Calculated properties

1. BAs (F-43m) at 6.25% C occupancy of the As site (2.3×10²¹ C atoms per cm³), periodic dopants in charge state q = 0, undoped lattice parameters from r2SCAN, w/o SOC: r2SCAN (remark: not checked against measurements) Fermi level below the valence band edge (undoped host with as many holes in jellium) 0.593 eV
2. GaAlAs2 (P-4m2) with a substitutional Mg concentration of 6.8×10²⁰/cm³ (6.25% of Ga lattice sites), ordered alloy, neutral dopants in a periodic supercell, undoped r2SCAN lattice parameters, without SOC: HSE06 on r²SCAN geometries (remark: not checked against measurements) Fermi level below the valence band edge (undoped host with as many holes in rigid bands) 0.188 eV, density of states at the Fermi level (undoped host with as many holes in rigid bands) 5.7e+21 per eV per cm³